DFT results

crystal; space group; system; method; remark; result
(0001) IrAl3 surface; P6_3/mmc, #194; 3.9 Å slab; HSE; -; density of states within about 0.2 eV of the Fermi energy 1.312 states/eV per atom
(010) Cd4ZnS4Se surface; Imm2, #44; 6.1 Å slab; HSE; -; "average distance from each atom to its closest neighbor 2.457 Å; vertical distance between the film's topmost and bottommost nuclei 4.648 Å; shortest nearest-neighbor distance 2.320 Å"
V6RhGa; Pm-3; neutral V vacancy, 32-atom cell, from the pure elements; PET-OMat-S (machine-learned potential); -; energy of formation 2.61 eV
(001) CaRu4Ge6 surface; I-42m, #121; 9.1 Å slab; PBEsol+DMFT; -; "max. long-lived d moment (PM state) 0.113 μB; largest unscreened (instantaneous) d-shell local moment 1.451 μB; quasiparticle mass enhancement 1.110"
Ti4Mo3Al9; P4/mmm; Mg substituting for Ti (site 2 of 3), 1 in 8; GGA-PBEsol; -; substitution energy E_sub 1.04 eV
In3Ga2N5; R3m, #160; neutral native nitrogen interstitial, cell size N_atoms = 30; r²SCAN; doubtful: the moment doesn't fit the electron count, so bands are partly filled on this k-mesh; "total spin magnetic moment of the cell 1.125 μB; maximum site-projected spin moment 0.337 μB"
Ca3ZnCd3; Imm2; -; PET-MAD-S 1.6 (machine-learned potential); -; "Hill shear modulus 17.38 GPa; aggregate Young's modulus Y (VRH) 44.59 GPa; maximum zone-centre phonon frequency ω_max of the modelled cell 180.3 cm^-1; energy relative to the composition-weighted average of Ca3Zn4 and Ca3Cd4 in their Immm forms 1.570 meV/atom; VRH Poisson's ratio 0.283; aggregate compressional wave velocity VP 3.528 km s⁻¹"
AuSn2; C2/c; (001) surface, 8.6 Å film; r²SCAN+SOC; -; work function Φ 4.53 eV